DFT (PBEsol) run on BiReO4 in Cmcm, No. 63, r2SCAN-relaxed structure, a < c < b finished: product of bulk resistivity and electron mean free path for current along a, with constant mean free path = 13.7 ×10⁻¹⁶ Ω m², (ρ₀λ)_b, constant mean free path = 539 ×10⁻¹⁶ Ω m², ρλ along the c axis at constant λ = 18.9 ×10⁻¹⁶ Ω m², resistivity times electron mean free path (same λ for all states, from the directional mean of the conductivity) = 23.5 ×10⁻¹⁶ Ω m²
RPBE//rev-vdW-DF2 run on MoCl4 on the (110) surface of molybdenum precovered with 6.2 oxygen atoms per nm², 1.12 nm² surface supercell (remark: the same calculation in rev-vdW-DF2 missed its lab check on clean surfaces; the layer rearranges into a higher form than its reference, and a lower one may exist; it may split as it lands; an adsorbed state may be short-lived) finished: adsorption energy relative to that on the clean surface (positive = destabilized) = 1.19 eV
ωB97M-V//ωB97X-D3(BJ) run on gas-phase ion-pair formation e⁻ + ZrMeCl3 → ZrMeCl2⁺ + Cl⁻ + e⁻ (remark: not checked against measurements) finished: 0 K thermochemical limit for the reaction = 8.83 eV
PBEsol ΔSCF on r²SCAN geometries run on wurtzite ZnO, Y_Zn, charge +1, atom: Zn with 4 O at 1.94 to 2.01 Å, 3.2 Å from the defect (remark: such values missed their lab check, which had only other elements) finished: Zn 2p XPS chemical shift relative to the defect-free host = 0.50 eV